Simulation summary

PBE predicts that copper indium scandium oxide (Cu₃In₂ScO₆) [C2/m, #12] has an atomic volume of 14.0 Å3/atom.
revPBE gives ordered Hf₀.₅Zr₀.₅N [P-6m2, #187] an average DOS within approximately ±0.2 eV of the Fermi level of 0.281 states/eV per atom.